First-principles data

antifluorite magnesium germanide [Fm$\bar{3}$m] was studied in DFT-r2SCAN, where its lattice parameter a equals 6.355 Å, its volumetric mass density equals 3.138 g/cm³, its avg. NN distance r$_{NN}$ equals 2.752 Å and its minimum Mg–neighbor distance d$_{min}$ equals 2.752 Å. In the lab, it shows a = 6.38 Å (300 K) and a density of 3.09 g/cm³ (298 K).

cubic TaIrCuAl [F$\bar{4}$3m] was studied in DFT-r2SCAN, where its lattice parameter a equals 6.157 Å, its volumetric mass density equals 13.20 g/cm³ and its avg. NN distance r$_{NN}$ equals 2.666 Å.

tetragonal LaYRu$_2$Si$_2$ [P4mm] was studied in DFT-r2SCAN, where its lattice parameter a equals 4.230 Å, its c equals 6.858 Å, its volumetric mass density equals 6.579 g/cm³ and its avg. NN distance r$_{NN}$ equals 2.623 Å.

MgHfAg4 [Cmmm] (at 6 GPa) was studied in DFT-r2SCAN, where its lattice parameter a equals 4.818 Å, its unit-cell parameter b equals 8.795 Å, its c equals 4.840 Å, its volumetric mass density equals 10.27 g/cm³, its avg. NN distance r$_{NN}$ equals 2.819 Å and its shortest Hf–neighbor distance in the first coordination shell equals 2.818 Å.

Cu2CdSiS2Se2 [Fmm2] (at 2 GPa) was studied in DFT-HSE06, where its lattice parameter a equals 7.833 Å, its unit-cell parameter b equals 7.908 Å, its c equals 10.56 Å, its volumetric mass density equals 4.970 g/cm³, its avg. NN distance r$_{NN}$ equals 2.265 Å and its shortest Cd–neighbor distance in the first coordination shell equals 2.563 Å.

Within DFT-r2SCAN, tetragonal ordered Ga$_{0.2}$Al$_{0.8}$N [I$\bar{4}$] (P = 5 GPa) is found to have a lattice parameter a of 6.894 Å, a c of 4.362 Å, a volumetric mass density of 3.968 g/cm³, an avg. NN distance r$_{NN}$ of 1.881 Å, a shortest N–neighbor distance in the first coordination shell of 1.873 Å and a longest N–X distance (X = first-shell neighbor) of 1.942 Å.

Within DFT-r2SCAN, tetragonal La$_2$GeMoO$_8$ [I$\bar{4}$] (biaxial ε$_∥$ = +1.6%, (001) plane) is found to have a lattice parameter a of 5.376 Å, a c of 11.53 Å, a volumetric mass density of 5.726 g/cm³, an avg. NN distance r$_{NN}$ of 1.903 Å, a shortest Ge–neighbor distance in the first coordination shell of 1.789 Å and a longest Ge–X distance (X = first-shell neighbor) of 1.789 Å.

HgMg3Te4 [Amm2] was studied in DFT-r2SCAN, where its lattice parameter a equals 4.607 Å, its unit-cell parameter b equals 9.182 Å, its c equals 12.93 Å, its volumetric mass density equals 4.758 g/cm³, its avg. NN distance r$_{NN}$ equals 2.803 Å and its shortest Hg–neighbor distance in the first coordination shell equals 2.845 Å.

tetragonal indium monoxide (InO) [I4/mmm] (biaxial ε$_∥$ = +2%, (001) plane) was studied in DFT-r2SCAN, where its lattice parameter a equals 4.001 Å, its c equals 9.383 Å, its volumetric mass density equals 5.784 g/cm³, its avg. NN distance r$_{NN}$ equals 2.218 Å, its shortest O–neighbor distance in the first coordination shell equals 2.218 Å and its longest O–X distance (X = first-shell neighbor) equals 2.218 Å.

Within DFT-r2SCAN, trigonal ordered Mg$_{0.5}$Zn$_{0.5}$S$_{0.25}$Se$_{0.75}$ [P3m1] is found to have a lattice parameter a of 4.050 Å, a c of 13.31 Å, a volumetric mass density of 3.937 g/cm³, an avg. NN distance r$_{NN}$ of 2.459 Å, a shortest S–neighbor distance in the first coordination shell of 2.434 Å and a longest S–X distance (X = first-shell neighbor) of 2.456 Å.

Within DFT-HSE06, CdZn3Se3Te [Pmm2] (-1.2% uniaxial strain along [010]) is found to have a lattice parameter a of 4.183 Å, a unit-cell parameter b of 4.134 Å, a c of 11.96 Å, a volumetric mass density of 5.404 g/cm³, an avg. NN distance r$_{NN}$ of 2.526 Å and a shortest Cd–neighbor distance in the first coordination shell of 2.643 Å.

Within DFT-r2SCAN, Ir2Cu2Pd [C2/m] is found to have a lattice parameter a of 4.671 Å, a unit-cell parameter b of 2.699 Å, a c of 10.77 Å, a volumetric mass density of 15.28 g/cm³, an avg. NN distance r$_{NN}$ of 2.629 Å and an average distance from Pd to its 12 nearest neighbors of 2.663 Å.